The (100) face of GaCu2S3 [Imm2] was studied in r2SCAN (remark: on (100), nearest to Cu and S), where its dissociation barrier of adsorbed H2O (r2SCAN) equals 1.35 eV, its dissociative adsorption barrier of gas-phase H2O (r2SCAN) equals 0.76 eV, its r2SCAN final-state (FS) energy of H2O split into neighbouring adsorbates equals 0.75 eV and its E_TS(H2O dissociation, r²SCAN) equals 0.76 eV.